rhombohedral Pt4Ga3Ge4 (space group R-3m) was studied in DFT (r2SCAN), where its volume equals 17.3 A^3/atom.